Calculated properties

Q: What does r²SCAN+rVV10 give for the (51-2) surface plane of CuHgInTe3 (space group Cm)?
A: The surface energy σ is 0.40 J/m2.

Task: estimate the r²SCAN+rVV10 result for K2Zn(NH2)4 (space group P-1).
Answer: heat of formation -0.44 eV per atom

Q: What does r²SCANh give for In2V2O7 (space group C2/m)?
A: The average volume per atom is 13.2 A^3/atom.

Task: estimate the r²SCAN result for NbNi2B2 (space group C2/m).
Answer: average volume per atom 10.0 A^3/atom

Q: What does r²SCAN+U give for Cu2CdO4 (space group I4_1/a)?
A: The K0 is 149 GPa.

Q: What does r²SCAN, intrinsic part, bands filled at 300 K give for WCoB (space group Pnma)?
A: The SHC for spin along the spin-current direction (r2SCAN) is 50 ħ/e S/cm and the spin Hall conductivity (r2SCAN) is -78 ħ/e S/cm.

Task: estimate the Boltzmann equation in the hybrid HSE06 result for Sr3Co(CN)3 (space group P6_3/m) (temperature: 300).
Answer: average lattice thermal conductivity at 300 K from the Boltzmann transport equation (HSE06) 1.85 W/m-K, lattice thermal conductivity along the least conductive direction at 300 K (BTE, HSE06) 1.44 W/m-K, HSE06 Boltzmann-transport lattice thermal conductivity anisotropy (highest/lowest direction) at 300 K 1.86, average phonon linewidth-to-frequency ratio at 300 K from the Boltzmann transport equation with HSE06 3.80 % and relative coherence contribution to the lattice thermal conductivity at 300 K (BTE, HSE06) 15.00 %

Task: estimate the r²SCAN result for ScGa(BO3)2 (space group R-3).
Answer: modulus of rigidity 100 GPa and Young's modulus E 257 GPa

Q: What does r²SCAN+rVV10 give for the (100) surface of Ca7Tl2AlO2 (space group Cmmm)?
A: The surface energy σ is 0.89 J/m2.

Q: What does HSE06 give for LaBiO4 (space group C2/c)?
A: The total magnetic moment per atom is 0.00 μB per atom.

Q: What does r²SCAN give for Mn4RuAl5 (space group P4/m)?
A: The heat of formation is -0.37 eV per atom.

Task: estimate the r²SCAN result for rock salt SrPo (temperature: 300).
Answer: c-axis lattice thermal conductivity at 300 K from the Boltzmann transport equation with r2SCAN 6.29 W/m-K

Task: estimate the AMSET without the carriers' screening of phonons (r²SCAN's bands fitted to HSE06's, with spin-orbit coupling) result for half-Heusler TiPtGe (space group F-43m).
Answer: hole mobility at 900 K (AMSET) 17 cm² V⁻¹ s⁻¹, maximum p-type power factor at 900 K from AMSET 59.8 μW/(cm K²), p-type Seebeck coefficient S (10¹⁹ cm⁻³, 900 K, AMSET) 553 uV/K, figure of merit zT at 900 K and optimal hole doping, using an assumed value of κl 2.03, AMSET-calculated p-type mobility at 900 K along the axis with the second-highest mobility 17 cm² V⁻¹ s⁻¹ and polar optical phonon scattering rate of holes in the pure crystal at 900 K 68.2 per ps

Task: estimate the r²SCAN result for the (3-2-12) surface plane of Sr6MgSn(BO3)6 (space group R-3).
Answer: IP 5.82 eV

Q: What does r²SCAN give for Li2AgGa (space group F-43m)?
A: The heat of formation is -0.29 eV per atom.

Task: estimate the HSE06 result for TiSn4O10 (space group P-421m).
Answer: theoretical direct band gap 3.18 eV, bandgap calculated with spin–orbit coupling (SOC) 3.19 eV, ρ 6.47 g/cm³ and E_compound − E_competing phases 23 meV atom⁻¹

Q: What does DD-r²SCANH with spin-orbit coupling give for ScInTe3 (space group Cmc2_1)?
A: The offset of the lowest direct gap above the band gap computed with DD-r²SCANH is 0.11 eV.

Q: What does r²SCAN give for Y2Zr2N3 (space group R-3m) (remark: the magnetic order is undecided)?
A: The total magnetic moment per atom is 0.14 μB per atom.

Q: What does r²SCAN+U give for BaLaSmCuO5 (space group Cmmm) (remark: without scattering by spins)?
A: The κL along a at 300 K (BTE, r2SCAN+U) is 2.96 W/m-K, the b-axis κL at 300 K from the phonon BTE with r2SCAN+U is 2.74 W/m-K, the c-axis lattice thermal conductivity at 300 K from the Boltzmann transport equation with r2SCAN+U is 3.47 W/m-K, the largest principal value of the r2SCAN+U BTE lattice thermal conductivity tensor at 300 K is 3.47 W/m-K and the average κL at 300 K without isotope scattering (r2SCAN+U, phonon BTE) is 3.07 W/m-K.

Q: What does r²SCAN give for Zr4TlC3 (space group R-3m)?
A: The total magnetic moment per atom is 0.00 μB per atom.

Q: What does r²SCAN+U give for NaCu3O2 (space group Ibam)?
A: The average volume per atom is 12.8 A^3/atom.

Q: What does r²SCAN give for Tl3P11 (space group Cm)?
A: The average volume per atom is 25.2 A^3/atom.

Q: What does Boltzmann equation in r²SCAN+rVV10 give for InSbTe2 (space group R3m) (remark: without scattering by electrons)?
A: The ratio of maximum to minimum directional lattice thermal conductivity at 300 K from the Boltzmann transport equation with the r2SCAN functional is 1.99, the smallest eigenvalue of the κL tensor at 300 K (r2SCAN-BTE) is 0.39 W/m-K and the isotropically averaged lattice contribution to the thermal conductivity at 300 K (vdW-corrected r2SCAN) is 0.60 W/m-K.

Task: estimate the r²SCAN result for perovskite CaCrO3.
Answer: heat of formation -2.69 eV per atom